metallic rhodium (Fm-3m, no. 225), substitutional-interstitial Al-C pair (Al on the Rh site), supercell, N_sites = 108; r2SCAN (remark: not checked against measurements); binding energy Eb in the most energetically favorable arrangement identified (positive values indicate attraction) 0.111 eV
multilayer WS2 with 4 layers ordered AbA, BcB, AbA, BaB from the bottom up, anion positions in capital letters, lowest atomic plane first; optB86b-vdW (remark: not checked against measurements); VB edge position relative to E_vac on the upper side -5.325 eV; CBM energy referenced to the top-surface vacuum level -4.184 eV
hydrogen-passivated (2×1) reconstruction of the silicon (001) surface, outside the reaction site, reaction SiH2Cl2(g) → SiHCl2* + H* (dissociative adsorption) at the two atoms of one dimer (bare Si and bare Si), surface supercell of 2.36 nm²; transition-state theory on HSE06-D3(BJ)//r²SCAN+rVV10 with a CCSD(T) cluster correction (remark: r2SCAN+rVV10 missed its lab check on barriers); log10 k (s⁻¹) for barrier crossing from the adsorbed state, 800 °C 11.2
gas-phase reaction BCl2(O2CH) → BHCl2 + CO2; transition-state theory on CCSD(T)//PBE0-D3(BJ) (remark: not checked against measurements); common logarithm of the unimolecular rate coefficient in the high-pressure limit (s⁻¹), 200 °C -6.8; common logarithm of the unimolecular rate coefficient in the high-pressure limit (s⁻¹), 300 °C -3.4; common logarithm of the unimolecular rate coefficient in the high-pressure limit (s⁻¹), 400 °C -1.0